DFT results

Q: What does PBEsol give for the band of the bend of CH bonded to two C and Hf (mixed with the C-C stretch of CH bonded to two C and Hf; the highest in wavenumber of 5 such; 4 modes per cell) at the reacting site after the step O-Hf(C5H5)2Cl* + H2O → O-Hf(C5H5)2(OH)* + HCl (earlier: HfCp2Cl2 binds at O-H and loses Cl as HCl) on Q³ α-cristobalite SiO2(101) surface (4.9 SiOH nm⁻²) (cell area 1.6 nm²) (remark: not checked against measurements; another conformer than in r2SCAN+rVV10; the product may have lower forms)?
A: The IR intensity per cell with the field normal to the surface is 2.7 km/mol.

Task: estimate the r2SCAN+rVV10 result for the etch step Cl(g) → Cl (on its neighbour Si), with none of the surface's bonds parted (the first reaction of Cl• near the Si-Si back bond of (*Si)2SiF2; once the site has reacted with 1 F2) on mono-F-terminated Si(100)-(2×1) (one F bonded to each dimer atom) (1.18 nm² surface cell) (remark: this method missed its lab check on barriers; a barrierless path may exist; a lower path may exist; another bond may react more easily; its electronic state is in doubt; semilocal DFT tends to lower or remove radicals' barriers; the etchant has already bound at the start; the path was followed in a higher electronic state; the saddle may be that of another motion; without the halogen atom's spin-orbit coupling).
Answer: apparent activation barrier relative to the separated reactants -1.34 eV

Task: estimate the PBEsol on HSE06 geometries result for palladium incorporated on the tin sublattice in cassiterite (SnO2) (charge +1, spin 1/2, about C2v symmetry, nucleus: Sn with 6 O at 2.06 to 2.13 Å, 4.84 Å from the atom with the most spin) (remark: the isotropic part lacks core polarization).
Answer: ¹¹⁹Sn isotropic hyperfine parameter 7.73 MHz and anisotropic ¹¹⁹Sn hyperfine coupling constant b (A∥ = a + 2b) 0.14 MHz

Task: estimate the HSE06 result for Bi on La's site in hexagonal La2O3 (space group P-3m1) (charge +1, spin 1/2, about C3v symmetry, nucleus: La with 7 O at 2.35 to 2.71 Å, 2.48 Å from the atom with the most spin, mean of 6 alike) (remark: this charge is never the stable one; the isotropic part lacks core polarization).
Answer: ¹³⁹La isotropic hyperfine coupling constant -0.47 MHz and lanthanum-139 axial hyperfine parameter b (with A∥ = a + 2b) 1.36 MHz